DFT results

Crystal; Symmetry; Case; Theory; Result
Ta₄RhCu; Cmmm; -; HSE03+SOC; mean density of states in a window of roughly ±0.2 eV centred on EF 0.745 states/eV per atom
Ag₄HClBr₂; P2/m; -; SOGGA; mean density of states in a window of roughly ±0.2 eV centred on EF 0.028 states/eV per atom
Hf2PtPd; Cmmm; on the lattice of Ti2PtPd; SCAN; "mean density of states in a window of roughly ±0.2 eV centred on EF 0.659 states/eV per atom; average Fermi velocity 6.185 10⁵ m/s"
AgNi4Sn; F-43m; on the lattice of AgCu4Sn; TM; mean density of states in a window of roughly ±0.2 eV centred on EF 1.148 states/eV per atom
BaCd₂Sb; P4mm; on the lattice of BaIn2Sb; DFT (r2SCAN); "mean density of states in a window of roughly ±0.2 eV centred on EF 0.475 states/eV per atom; average Fermi velocity 4.551 10⁵ m/s; ħω_p (directional average) 3.084 eV; basal-plane Drude plasma energy ħω_p 3.226 eV; c-axis unscreened plasma energy 2.777 eV; product of resistivity and electron mean free path, averaged over directions 28.16 10⁻¹⁶ Ω m²"
ZnYSn₂; I4/mmm; -; DFT (PBEsol); "mean density of states in a window of roughly ±0.2 eV centred on EF 0.382 states/eV per atom; average Fermi velocity 8.270 10⁵ m/s; G_Hill 42.89 GPa; modulus of elasticity (Hill average) 106.7 GPa; C11 107.6 GPa; C12 60.11 GPa"
Fe₅Ga; Cmmm; +0.8% biaxial strain in the (001) plane; DFT (r2SCAN); "mean density of states in a window of roughly ±0.2 eV centred on EF 0.544 states/eV per atom; spin polarization P close to the Fermi level -34.48 %; maximum site-projected spin moment 2.821 μ_B; energy relative to the unstrained structure 0.674 meV per atom; avg. in-plane stress (+ = tension) 1.057 GPa"
AuCuIn₄; P4/mmm; +1% biaxial strain in the (110) plane, other dimensions held; DFT (PBEsol); "mean density of states in a window of roughly ±0.2 eV centred on EF 0.342 states/eV per atom; energy relative to the unstrained structure 2.088 meV per atom; avg. in-plane stress (+ = tension) 1.554 GPa"
Ru₂PtNi; Cmmm; +2.4% biaxial strain in the (100) plane; AM05; "mean density of states in a window of roughly ±0.2 eV centred on EF 1.536 states/eV per atom; average Fermi velocity 3.393 10⁵ m/s; energy relative to the unstrained structure 21.44 meV per atom; avg. in-plane stress (+ = tension) 10.80 GPa"
AlZn; I41/amd; -; DFT (PBEsol); "mean density of states in a window of roughly ±0.2 eV centred on EF 0.311 states/eV per atom; average Fermi velocity 15.05 10⁵ m/s; ħω_p (directional average) 11.53 eV; basal-plane Drude plasma energy ħω_p 11.75 eV; c-axis unscreened plasma energy 11.08 eV; product of resistivity and electron mean free path, averaged over directions 6.008 10⁻¹⁶ Ω m²"
ScZr₂Zn₆; P6/mmm; -; AM05; mean density of states in a window of roughly ±0.2 eV centred on EF 0.708 states/eV per atom
Ti₄Mo₃Rh; Pmmm; -; hybrid DFT (HSE06); mean density of states in a window of roughly ±0.2 eV centred on EF 0.979 states/eV per atom
Y₂RuMg; P4/mmm; -; revTPSS; "mean density of states in a window of roughly ±0.2 eV centred on EF 0.682 states/eV per atom; average Fermi velocity 3.400 10⁵ m/s"
RuRh3; P63/mmc; -; MVS; mean density of states in a window of roughly ±0.2 eV centred on EF 1.445 states/eV per atom
Cu2GaPSe4; I-42m; on the lattice of Cu2GaAsSe4; DFT (r2SCAN); mean density of states in a window of roughly ±0.2 eV centred on EF 0.185 states/eV per atom
B2 TiAl; -; -; AM05+SOC; mean density of states in a window of roughly ±0.2 eV centred on EF 1.194 states/eV per atom